Calculated properties

A silicon–hydrogen defect pair (Si_C–Hᵢ) in 4H-CSi (quasi-cubic (k) C site, total magnetic moment 0 μB for q = +1 and 1 μB for q = 0, metastable configuration for q = 0) was studied in HSE06 + one-dimensional multiphonon theory (remark: one charge is never the lowest (negative U); other routes probably dominate; such values missed their lab check badly, and real capture can be far faster), where its direct multiphonon hole capture cross-section at room temperature, charge state 0 equals 1e-19 cm², its direct multiphonon hole capture cross-section at 150 K, charge state 0 equals 6.4e-20 cm², its direct multiphonon hole capture cross-section at 450 K, charge state 0 equals 2.9e-19 cm², its nonradiative hole capture coefficient at room temperature, direct multiphonon emission, for a centre initially in charge state 0 equals 9.3e-13 cm³/s and its Ea of the hole-capture cross-section σp(T) around 300 K (initial charge state q = 0) equals 0.05 eV.
Within HISS + one-dimensional multiphonon theory with HSE06 coupling, a fluorine dopant on an oxygen site (F_O) in hexagonal La₂O₃ (oxygen site having 6 lanthanum neighbours, mean distance 2.73 Å, excess of spin-up over spin-down worth 0 μB at charge +1 and 1 μB at charge 0) (remark: from an extrapolated curve; other routes probably dominate; such values missed their lab check badly, and real capture can be far faster) is found to have a σn (direct multiphonon, 300 K, q = +1) of 2.2e-15 cm².
Within DD-r2SCAN + one-dimensional multiphonon theory with HSE06 coupling, a nitrogen–zinc defect pair (N_O–Zn_Ga) in GaInO₄Zn (space group P2/m, No. 10) (ordered cation arrangement, at the O site with 2 Ga and 2 Zn nearest neighbours, mean distance 1.99 Å, net magnetization 2 μB in charge state +2 and 1 μB in charge state +1, metastable structure in charge state +1) (remark: one charge is never the lowest (negative U); other routes probably dominate; such values missed their lab check badly, and real capture can be far faster) is found to have a σn (direct multiphonon, 300 K, q = +2) of 1.9e-16 cm².
A gallium–sulfur defect pair (Ga_Si–S_Si) in Si-I (N↑ − N↓ equivalent to 0 μB at q = +1 and 1 μB at q = 0) was studied in HISS + one-dimensional multiphonon theory with HSE06 coupling (remark: from an extrapolated curve; other routes probably dominate; such values missed their lab check badly, and real capture can be far faster), where its σn (direct multiphonon, 300 K, q = +1) equals 9e-15 cm².
The fluorine interstitial (Fᵢ) in α-quartz O₂Si (total magnetization (μB): 0 for q = +1, 1 for q = 0, metastable minimum for q = +1) was studied in DD-r2SCAN + one-dimensional multiphonon theory with HSE06 coupling (remark: the same atoms are lower as another defect; one vibration describes it poorly; from an extrapolated curve; other routes probably dominate; such values missed their lab check badly, and real capture can be far faster), where its σn (direct multiphonon, 300 K, q = +1) equals 4.1e-17 cm².
Within HSE06 + one-dimensional multiphonon theory, Zr on Ga's site next to a vacancy of Ga in β-Ga2O3 (space group C2/m) (on the Ga site with 4 O neighbours at a mean 1.84 Å and the Ga site with 6 O neighbours at a mean 2.00 Å, net spin 1 μB at charge -1 and 0 μB at charge -2, in a metastable form at charge -1 and -2) (remark: one charge is never the lowest (negative U); the host also self-traps holes; from an extrapolated curve; other routes probably dominate; such values missed their lab check badly, and real capture can be far faster) is found to have a direct multiphonon hole capture cross-section at room temperature, charge state -2 of 1.6e-15 cm², a direct multiphonon hole capture cross-section at 150 K, charge state -2 of 1.4e-15 cm², a direct multiphonon hole capture cross-section at 450 K, charge state -2 of 2.3e-15 cm², a nonradiative hole capture coefficient at room temperature, direct multiphonon emission, for a centre initially in charge state -2 of 9.5e-09 cm³/s and an Ea of the hole-capture cross-section σp(T) around 300 K (initial charge state q = -2) of 0.02 eV.
Within HISS + one-dimensional multiphonon theory with HSE06 coupling, N on O's site in bixbyite In2O3 (space group Ia-3) (net spin 1 μB at charge +2 and 0 μB at charge +1) (remark: one charge is never the lowest (negative U); other routes probably dominate; such values missed their lab check badly, and real capture can be far faster) is found to have a σn (direct multiphonon, 300 K, q = +2) of 2.6e-16 cm².
Within HSE06 + one-dimensional multiphonon theory, Ta on Hf's site in HfZrO4 (space group Pc) (net spin 0 μB at charge +1 and 1 μB at charge 0) (remark: from an extrapolated curve; near or past the s-wave limit, so it only shows fast capture; such values missed their lab check badly, and real capture can be far faster) is found to have a σn (direct multiphonon, 300 K, q = +1) of 2.5e-13 cm², a σn (direct multiphonon, 150 K, q = +1) of 5.2e-13 cm², a σn (direct multiphonon, 450 K, q = +1) of 1.6e-13 cm², a Cn (300 K, direct multiphonon capture, defect charge q = +1 before capture) of 2.2e-06 cm³/s and an activation energy of the electron capture cross-section near 300 K, charge state +1 of -0.03 eV.
Within r2SCAN + one-dimensional multiphonon theory with HSE06 coupling, a nickel dopant on a magnesium site (Ni_Mg) in MgO (space group Fm3̄m, No. 225) (N↑ − N↓ equivalent to 1 μB at q = +1 and 2 μB at q = 0) (remark: from an extrapolated curve; other routes probably dominate; such values missed their lab check badly, and real capture can be far faster) is found to have a direct multiphonon hole capture cross-section at room temperature, charge state 0 of 2.1e-19 cm².
Within HSE06 + one-dimensional multiphonon theory, the hydrogen interstitial (Hᵢ) in 2H-Se₂W (N↑ − N↓ equivalent to 0 μB at q = +1 and 1 μB at q = 0) (remark: from an extrapolated curve; near or past the s-wave limit, so it only shows fast capture; such values missed their lab check badly, and real capture can be far faster) is found to have a σn (direct multiphonon, 300 K, q = +1) of 4.1e-13 cm², a σn (direct multiphonon, 150 K, q = +1) of 7.4e-13 cm², a σn (direct multiphonon, 450 K, q = +1) of 2.7e-13 cm², a Cn (300 K, direct multiphonon capture, defect charge q = +1 before capture) of 7.3e-06 cm³/s and an activation energy of the electron capture cross-section near 300 K, charge state +1 of -0.03 eV.
A silver dopant on a silicon site (Ag_Si) in zinc-blende Si₀.₅Ge₀.₅ (alloy with ordered site occupancy, spin-only moment 2 μ_B at charge state -1, 1 μ_B at charge state -2) was studied in DD-r2SCAN + one-dimensional multiphonon theory with HSE06 coupling (remark: the spin is unsure; the carrier changes its orbital on the way; from an extrapolated curve; such values missed their lab check badly, and real capture can be far faster), where its σn (direct multiphonon, 300 K, q = -1) equals 1.6e-18 cm².
A scandium dopant on a silicon site (Sc_Si) in N₂OSi₂ (space group Cmc2₁, No. 36) (N↑ − N↓ equivalent to 2 μB at q = +1 and 1 μB at q = 0) was studied in DD-r2SCAN + one-dimensional multiphonon theory with HSE06 coupling (remark: near or past the s-wave limit, so it only shows fast capture; such values missed their lab check badly, and real capture can be far faster), where its direct multiphonon hole capture cross-section at room temperature, charge state 0 equals 8.7e-14 cm².
A carbon–phosphorus defect pair (C_Ge–P_Ge) in Ge-I (N↑ − N↓ equivalent to 1 μB at q = 0 and 0 μB at q = -1) was studied in DD-r2SCAN + one-dimensional multiphonon theory with HSE06 coupling (remark: the pair isn't bound at some charges; from an extrapolated curve; such values missed their lab check badly, and real capture can be far faster), where its σn (direct multiphonon, 300 K, q = 0) equals 9.1e-15 cm².
Mg on Zr's site in monoclinic ZrO2 (space group P21/c) (net spin 1 μB at charge -1 and 0 μB at charge -2) was studied in HISS + one-dimensional multiphonon theory with HSE06 coupling (remark: one charge is never the lowest (negative U); the host also self-traps holes; from an extrapolated curve; near or past the s-wave limit, so it only shows fast capture; such values missed their lab check badly, and real capture can be far faster), where its direct multiphonon hole capture cross-section at room temperature, charge state -2 equals 2.7e-12 cm².
Within HSE06 + one-dimensional multiphonon theory, a palladium dopant on a cadmium site (Pd_Cd) in sphalerite-type CdTe (N↑ − N↓ equivalent to 2 μB at q = 0 and 1 μB at q = -1) (remark: from an extrapolated curve; other routes probably dominate; such values missed their lab check badly, and real capture can be far faster) is found to have a direct multiphonon hole capture cross-section at room temperature, charge state -1 of 1.2e-19 cm², a direct multiphonon hole capture cross-section at 150 K, charge state -1 of 1.2e-23 cm², a direct multiphonon hole capture cross-section at 450 K, charge state -1 of 7.2e-18 cm², a nonradiative hole capture coefficient at room temperature, direct multiphonon emission, for a centre initially in charge state -1 of 1.6e-12 cm³/s and an Ea of the hole-capture cross-section σp(T) around 300 K (initial charge state q = -1) of 0.30 eV.
The nitrogen interstitial (Nᵢ) in alpha-Al₂O₃ (space group R3̄c, No. 167) (N↑ − N↓ equivalent to 1 μB at q = +2 and 2 μB at q = +1) was studied in HSE06 + one-dimensional multiphonon theory (remark: the same atoms are lower as another defect; one vibration describes it poorly; from an extrapolated curve; such values missed their lab check badly, and real capture can be far faster), where its σn (direct multiphonon, 300 K, q = +2) equals 1.3e-14 cm², its σn (direct multiphonon, 150 K, q = +2) equals 2.8e-14 cm², its σn (direct multiphonon, 450 K, q = +2) equals 8.5e-15 cm², its Cn (300 K, direct multiphonon capture, defect charge q = +2 before capture) equals 2.5e-07 cm³/s and its activation energy of the electron capture cross-section near 300 K, charge state +2 equals -0.03 eV.
Within r2SCAN + one-dimensional multiphonon theory with HSE06 coupling, a sulfur–hydrogen defect pair (S_As–Hᵢ) in ZB AsGa (total magnetization (μB): 0 for q = +2, 1 for q = +1, metastable minimum for q = +2) (remark: one charge is never the lowest (negative U); the pair isn't bound at some charges; the carrier changes its orbital on the way; from an extrapolated curve; other routes probably dominate; such values missed their lab check badly, and real capture can be far faster) is found to have a σn (direct multiphonon, 300 K, q = +2) of 7.5e-14 cm².
Within HISS + one-dimensional multiphonon theory with HSE06 coupling, a chromium dopant on a titanium site (Cr_Ti) in anatase O₂Ti (N↑ − N↓ equivalent to 2 μB at q = +2 and 1 μB at q = +1) (remark: the same atoms are lower as another defect; the spin is unsure; the host also self-traps holes; such values missed their lab check badly, and real capture can be far faster) is found to have a direct multiphonon hole capture cross-section at room temperature, charge state +1 of 1.4e-15 cm².
A carbon dopant on an oxygen site (C_O) in HfO₂ (space group Pca2₁, No. 29) (O site, CN = 3 (Hf), d_avg = 2.10 Å, M = 0 μB (q = 0), 1 μB (q = -1), metastable at q = -1) was studied in DD-r2SCAN + one-dimensional multiphonon theory with HSE06 coupling (remark: a lower electronic state was found; one vibration describes it poorly; the carrier changes its orbital on the way; from an extrapolated curve; such values missed their lab check badly, and real capture can be far faster), where its σn (direct multiphonon, 300 K, q = 0) equals 2.1e-14 cm².
Within HISS + one-dimensional multiphonon theory with HSE06 coupling, Li on Ga's site next to interstitial F in wurtzite GaN (space group P63mc) (net spin 1 μB at charge -2 and 0 μB at charge -3) (remark: the pair isn't bound at some charges; such values missed their lab check badly, and real capture can be far faster) is found to have a σn (direct multiphonon, 300 K, q = -2) of 1.3e-18 cm².
Within DD-r2SCAN + one-dimensional multiphonon theory with HSE06 coupling, Na on Zn's site next to a vacancy of O in wurtzite ZnO (space group P63mc) (net spin 1 μB at charge 0 and 0 μB at charge -1) (remark: one charge is never the lowest (negative U); from an extrapolated curve; other routes probably dominate; such values missed their lab check badly, and real capture can be far faster) is found to have a direct multiphonon hole capture cross-section at room temperature, charge state -1 of 1.9e-20 cm².
A vacant phosphorus site (Va_P) in zinc-blende GaP (N↑ − N↓ equivalent to 1 μB at q = +2 and 0 μB at q = +1) was studied in HSE06 + one-dimensional multiphonon theory (remark: one charge is never the lowest (negative U); such values missed their lab check badly, and real capture can be far faster), where its direct multiphonon hole capture cross-section at room temperature, charge state +1 equals 1.7e-19 cm², its direct multiphonon hole capture cross-section at 150 K, charge state +1 equals 5.6e-22 cm², its direct multiphonon hole capture cross-section at 450 K, charge state +1 equals 1.2e-18 cm², its nonradiative hole capture coefficient at room temperature, direct multiphonon emission, for a centre initially in charge state +1 equals 2.5e-12 cm³/s and its Ea of the hole-capture cross-section σp(T) around 300 K (initial charge state q = +1) equals 0.15 eV.
A manganese dopant on a boron site (Mn_B) in zinc-blende BN (N↑ − N↓ equivalent to 4 μB at q = 0 and 5 μB at q = -1) was studied in r2SCAN + one-dimensional multiphonon theory with HSE06 coupling (remark: other routes probably dominate; such values missed their lab check badly, and real capture can be far faster), where its σn (direct multiphonon, 300 K, q = 0) equals 1.3e-21 cm².
Within HISS + one-dimensional multiphonon theory with HSE06 coupling, a titanium–hydrogen defect pair (Ti_Al–Hᵢ) in w-AlN (total magnetization (μB): 0 for q = +2, 1 for q = +1, metastable minimum for q = +2) (remark: one charge is never the lowest (negative U); the pair isn't bound at some charges; such values missed their lab check badly, and real capture can be far faster) is found to have a direct multiphonon hole capture cross-section at room temperature, charge state +1 of 1e-23 cm².